{"formula": "tetragonal ordered Sc0.5In0.5N", "sg": "I4_1/amd", "xc": "DFT (PBEsol)", "unit-cell edge length a [Å]": 4.584, "cell parameter along the c axis [Å]": 9.079, "crystallographic density D_x [g cm⁻³]": 6.538, "⟨d_NN⟩ [Å]": 2.231, "average distance between In and its 6 nearest neighbours [Å]": 2.305}
{"formula": "orthorhombic HfSiO4 (hafnium silicate)", "sg": "Cmmm", "xc": "AM05", "m_e* [mₑ]": 0.54}
{"formula": "orthorhombic Nb3AsP2", "sg": "Imm2", "xc": "SevenNet-0 (machine-learned potential)", "V/N [Å3/atom]": 16.9}
{"formula": "tetragonal SnIn5Ag2", "sg": "P4mm", "xc": "revTPSS", "calculated bandgap [eV]": 0.00}
{"formula": "tetragonal Si3CSn2", "sg": "I-4m2", "xc": "DFT (PBEsol)", "formation energy per atom [eV per atom]": 0.55}
{"formula": "orthorhombic LiSbSe2", "sg": "Pmmn", "xc": "MACE-MPA-0 (machine-learned potential)", "formation energy per atom [eV per atom]": -0.64}
{"formula": "triclinic Ge2SnSiO8", "sg": "P1", "case": "(1,1) superlattice", "xc": "DFT (PBEsol)", "formation energy per atom [eV per atom]": -1.84}
{"formula": "BiSbTe3", "case": "atomically thin sheet", "xc": "HSEsol", "calculated minimum vertical band gap [eV]": 1.349}
{"formula": "hexagonal SnCoCuMn2Ge", "sg": "P-6m2", "case": "(1,1) superlattice", "xc": "SCAN", "net spin moment [μB/atom]": 1.34}
{"formula": "monoclinic SnNiCuAg", "sg": "Pm", "case": "(2,2) superlattice", "xc": "DFT-LDA", "DOS near E_F (about ±0.4 eV) [states/eV per atom]": 0.441}
{"formula": "WSeTe", "case": "atomically thin sheet, 2L, θ = 180°, Se atop W", "xc": "HSE03", "calculated minimum vertical band gap [eV]": 1.009}
{"formula": "GaTlSeTe", "case": "atomically thin sheet, 2L, θ = 180°, Te atop Ga", "xc": "PBE+D3(BJ)", "interlayer binding energy of the bilayer [J m-2]": 0.319}